## PtHfSi4 in Amm2, at a pressure of 4 GPa
PET-OMAD-S (machine-learned potential) results
remark: doubtful: it relaxed to a cell whose proportions differ from the given one's by over 8%
volume: 14.5 Å³/atom

## SnSi4C5 in I-4m2, +0.75% biaxial strain in the (100) plane
GGA-PBE results
energy relative to the unstrained cell: 1.846 meV/atom
mean in-plane stress, positive in tension: 3.481 GPa

## NbHfSi2O8 in P2, uniaxial [100] strain of -3.6%
GGA-PBE results
volume: 10.9 Å³/atom

## AlB3N4 in Pmm2, at 2 GPa
GFN1-xTB (tight binding) results
remark: doubtful
hole mass (harmonic mean over directions): 1.338 m_e

## cubic BaTiO3 in Pm-3m, -4.5% biaxial strain in the (001) plane, other dimensions held
rigid-ion Morse (force field) results
lowest optical phonon at the zone centre (negative if imaginary): 218.0 cm⁻¹

## SnSi3CGe3 in Cm, (001) plane strained biaxially by -1.5%
GFN1-xTB (tight binding) results
remark: doubtful: the gap is so narrow that the bands may be crossed or inverted
calculated smallest direct gap: 0.288 eV

## Nb2TaN3 in Cm, uniaxial [010] strain of +1.5%
GGA-PBEsol results
volume: 10.7 Å³/atom

## MnCaF4 in I4/mcm, (001) plane strained biaxially by -1.2%
GGA-PBE results
lowest optical phonon at the zone centre (negative if imaginary): -68.53 cm⁻¹

## B2 WTa
PET-MAD-S 1.6 (machine-learned potential) results
shear modulus (Hill average): 57.65 GPa
Young's modulus (Hill average): 156.8 GPa
energy relative to the Imma structure: 2.33 meV/atom
Poisson's ratio (Hill average): 0.360
longitudinal speed of sound in a polycrystal: 3.828 km/s
transverse speed of sound in a polycrystal: 1.791 km/s

## Al3Pt2 in P-3m1, at a pressure of 4 GPa
r²SCAN results
change in volume: -2.207 %

## ordered Ge0.1Si0.9 in I-4
GGA-PBE results
hole mass (harmonic mean over directions): 0.208 m_e

## BiYNa in I4/mmm, (001) plane strained biaxially by -3%
revPBE results
calculated band gap: 0.00 eV

## CsCl-type CsI in Pm-3m
r2SCAN+D3(BJ) results
Poisson's ratio (Hill average): 0.239
longitudinal speed of sound in a polycrystal: 2.330 km/s
transverse speed of sound in a polycrystal: 1.364 km/s
elastic Debye temperature: 124.2 K
experiment: Poisson's ratio 0.27 (cubic, 293 K, polycrystal average from single-crystal data), longitudinal speed of sound 2.225 km/s (CsCl type, 286 K, Hill average of single-crystal elastic constants, ultrasonic pulse), transverse speed of sound 1.276 km/s (CsCl type, 286 K, Hill average from single-crystal constants, ultrasonic pulse), Debye temperature 126.2 K (CsCl structure, from elastic constants, near 0 K)

## Zn2CdMgS4 in P3m1, P3m1 ordered phase, 10% dissimilar pairs
PET-OMat-S (machine-learned potential) results
energy relative to the P3m1 order with 20% unlike pairs: 1.304 meV/atom

## Al2TiBi3O9 in P4/mmm
GGA-PBEsol results
volume: 11.2 Å³/atom

## CrIn2O4 in Fd-3m
r²SCAN results
remark: not the ground state; doubtful
density of states within about 0.4 eV of the Fermi level: 0.459 states/eV per atom